Simulation summary

## diamond cubic Si [#227], Al_Si-In_Si complex, μ_tot(q = 0) = 0 μB, μ_tot(q = -1) = 1 μB
HISS results
mass-weighted structural difference ΔQ = (Σ mi ΔR_i²)^½ between charge states 0 and -1: 2.20 amu^½ Å
ΔR_max between charge states 0 and -1: 0.20 Å

## antiferrodistortive SrTiO3, Re_Ti, μ_tot(q = +1) = 2 μB, μ_tot(q = 0) = 3 μB
DD-r²SCAN results
remark: depends on the cell's size; may include a distortion of the host itself
mass-weighted structural difference ΔQ = (Σ mi ΔR_i²)^½ between charge states +1 and 0: 1.61 amu^½ Å
ΔR_max between charge states +1 and 0: 0.08 Å

## cubic AlAs, Va_As, μ_tot(q = +2) = 1 μB, μ_tot(q = +1) = 0 μB
HISS results
remark: one charge is never the lowest (negative U)
mass-weighted structural difference ΔQ = (Σ mi ΔR_i²)^½ between charge states +2 and +1: 4.21 amu^½ Å
ΔR_max between charge states +2 and +1: 0.35 Å

## monoclinic HfO2, Sn_Hf-H_i complex, μ_tot(q = +1) = 0 μB, μ_tot(q = 0) = 1 μB
DD-r²SCAN results
remark: one charge is never the lowest (negative U)
mass-weighted structural difference ΔQ = (Σ mi ΔR_i²)^½ between charge states +1 and 0: 2.21 amu^½ Å
ΔR_max between charge states +1 and 0: 0.18 Å

## interstitial C near the interface of nitrided SiO2 on the polar faces of 4H-SiC, 5.6 Å into the amorphous SiO2 from interface 2, the C face, (000-1), of 4H-SiC against nitrided SiO2, bonded to 2 O + 1 Si at charge +2, bonded to 1 O + 2 Si at charge -2
HSE06 hybrid DFT results
remark: one site in one model; includes a wider rearrangement of the stack; not converged with the cell's size; this method missed its lab check; includes rebonding
mass-weighted atomic displacement on charge capture or emission, ΔQ (+2/0): 16.4 amu^½ Å

## near-interface V_P at the Al2O3/InP(001) interface, In-terminated, 2.0 Å into the InP from interface 1, the upper cation-terminated (001) face of InP against Al2O3, site bonded to 4 In
HSE06 hybrid DFT results
remark: one site in one model; one charge is only metastable; includes a wider rearrangement of the stack; this method missed its lab check; includes rebonding
mass-weighted atomic displacement on charge capture or emission, ΔQ (+3/+1): 31.0 amu^½ Å

## cubic diamond (C), Va_C-Va_C complex, μ_tot(q = 0) = 2 μB, μ_tot(q = -1) = 1 μB
r2SCAN meta-GGA results
remark: the spin is unsure; may be a broken-symmetry spin state
mass-weighted structural difference ΔQ = (Σ mi ΔR_i²)^½ between charge states 0 and -1: 0.39 amu^½ Å
ΔR_max between charge states 0 and -1: 0.06 Å

## vacant O site near the interface of orthorhombic-phase HfO2(100) on amorphous SiO2, site bonded to 2 Hf and 1 Si, 0.3 Å on the orthorhombic HfO2 side of interface 2
HSE06 hybrid DFT results
remark: one site in one model; the defect moves or rebonds away from this site; not converged with the cell's size; this method missed its lab check; includes rebonding
mass-weighted atomic displacement on charge capture or emission, ΔQ (+2/0): 14.6 amu^½ Å

## N2 O1 Si2 [#36], Ni_Si, μ_tot(q = -1) = 3 μB, μ_tot(q = -2) = 2 μB
HISS results
mass-weighted structural difference ΔQ = (Σ mi ΔR_i²)^½ between charge states -1 and -2: 1.72 amu^½ Å
ΔR_max between charge states -1 and -2: 0.27 Å

## interstitial hydrogen near the interface between HfSiO4 and Si(001), Δz = 3.7 Å into Si from interface 1 (top (001) face, Si against HfSiO4), 2 Si bonded in the +1 state, 1 Si in the -1 state
HSE06 hybrid DFT results
remark: one site in one model; one charge is only metastable; its depth differs with its charge; this method missed its lab check; includes rebonding
mass-weighted atomic displacement on charge capture or emission, ΔQ (0/-1): 6.4 amu^½ Å

## wurtzite AlN [#186], Na_Al, μ_tot(q = +1) = 3 μB, μ_tot(q = 0) = 2 μB
r2SCAN meta-GGA results
remark: the spin is unsure
mass-weighted structural difference ΔQ = (Σ mi ΔR_i²)^½ between charge states +1 and 0: 0.87 amu^½ Å
ΔR_max between charge states +1 and 0: 0.07 Å

## wurtzite GaN, Be_Ga-Va_Ga complex, total magnetic moment 3 μB for q = -1 and 2 μB for q = -2, metastable configuration at q = -2
HSE06 hybrid DFT results
remark: the spin is unsure
mass-weighted structural difference ΔQ = (Σ mi ΔR_i²)^½ between charge states -1 and -2: 1.70 amu^½ Å
ΔR_max between charge states -1 and -2: 0.13 Å

## rutile GeO2 [P42/mnm], Ir on Ge's site, net spin 1 μB at charge 0 and 0 μB at charge -1
DD-r²SCAN results
mass-weighted structural difference ΔQ = (Σ mi ΔR_i²)^½ between charge states 0 and -1: 0.81 amu^½ Å
ΔR_max between charge states 0 and -1: 0.06 Å

## 4H-SiC [P63mc], interstitial Ru, net spin 0 μB at charge 0 and 1 μB at charge -1
r2SCAN meta-GGA results
remark: one charge is never the lowest (negative U)
mass-weighted structural difference ΔQ = (Σ mi ΔR_i²)^½ between charge states 0 and -1: 3.44 amu^½ Å
ΔR_max between charge states 0 and -1: 0.40 Å

## HfZrO4 [Pc], C on O's site, on the O site with 1 Hf + 2 Zr neighbours at a mean 2.11 Å, net spin 1 μB at charge +1 and 0 μB at charge 0, in a metastable form at charge +1
DD-r²SCAN results
remark: one charge is never the lowest (negative U)
mass-weighted structural difference ΔQ = (Σ mi ΔR_i²)^½ between charge states +1 and 0: 2.58 amu^½ Å
ΔR_max between charge states +1 and 0: 0.14 Å

## zinc-blende GaP [F-43m], Re on Ga's site, net spin 1 μB at charge +1 and 0 μB at charge 0
r2SCAN meta-GGA results
mass-weighted structural difference ΔQ = (Σ mi ΔR_i²)^½ between charge states +1 and 0: 0.93 amu^½ Å
ΔR_max between charge states +1 and 0: 0.03 Å

## zincblende ZnSe, Ti_Zn, μ_tot(q = +2) = 0 μB, μ_tot(q = +1) = 1 μB
r2SCAN meta-GGA results
mass-weighted structural difference ΔQ = (Σ mi ΔR_i²)^½ between charge states +2 and +1: 2.14 amu^½ Å
ΔR_max between charge states +2 and +1: 0.08 Å

## diamond-cubic Ge [Fd-3m], C on Ge's site next to N on Ge's site, net spin 1 μB at charge -2 and 0 μB at charge -3
DD-r²SCAN results
remark: it has rearranged away from the named sites; one charge is never the lowest (negative U); depends on the cell's size
mass-weighted structural difference ΔQ = (Σ mi ΔR_i²)^½ between charge states -2 and -3: 2.54 amu^½ Å
ΔR_max between charge states -2 and -3: 0.12 Å

## monoclinic Ga2O3, Hf_Ga-Va_Ga complex, first Ga site 4-coordinate by O, mean 1.84 Å, second Ga site 4-coordinate by O, mean 1.84 Å, spin-only moments 2 μB (charge +2) and 1 μB (charge +1)
DD-r²SCAN results
remark: one charge is never the lowest (negative U); the pair isn't bound at some charges
mass-weighted structural difference ΔQ = (Σ mi ΔR_i²)^½ between charge states +2 and +1: 6.98 amu^½ Å
ΔR_max between charge states +2 and +1: 0.69 Å

## alpha-quartz SiO2, S_O-Zr_Si complex, μ_tot(q = -1) = 1 μB, μ_tot(q = -2) = 0 μB
r2SCAN meta-GGA results
remark: it has rearranged away from the named sites
mass-weighted structural difference ΔQ = (Σ mi ΔR_i²)^½ between charge states -1 and -2: 9.44 amu^½ Å
ΔR_max between charge states -1 and -2: 0.84 Å

## anatase (TiO2), Al_Ti, μ_tot(q = 0) = 1 μB, μ_tot(q = -1) = 0 μB
r2SCAN meta-GGA results
remark: the same atoms are lower as another defect
mass-weighted structural difference ΔQ = (Σ mi ΔR_i²)^½ between charge states 0 and -1: 1.88 amu^½ Å
ΔR_max between charge states 0 and -1: 0.16 Å

## Ga1 In1 O4 Zn1 [#10], Hf_In-O_i complex, cations ordered, In site, first shell of 6 O with mean distance 2.19 Å, m_tot = 1 μB at q = 0 and 0 μB at q = -1
HSE06 hybrid DFT results
remark: one charge is never the lowest (negative U)
mass-weighted structural difference ΔQ = (Σ mi ΔR_i²)^½ between charge states 0 and -1: 3.50 amu^½ Å
ΔR_max between charge states 0 and -1: 0.23 Å

## missing O atom near the interface of a Si2N2O film on Si(001), distance to interface 1 = 1.9 Å, in a-Si2N2O, Si coordination number 2
HSE06 hybrid DFT results
remark: one site in one model; a metastable level; this method missed its lab check
mass-weighted atomic displacement on charge capture or emission, ΔQ (+2/+1): 3.2 amu^½ Å

## beta-Si3N4 [#176], Mg_Si-Ti_Si complex, μ_tot(q = -2) = 0 μB, μ_tot(q = -3) = 1 μB
r2SCAN meta-GGA results
remark: the pair isn't bound at some charges
mass-weighted structural difference ΔQ = (Σ mi ΔR_i²)^½ between charge states -2 and -3: 1.26 amu^½ Å
ΔR_max between charge states -2 and -3: 0.11 Å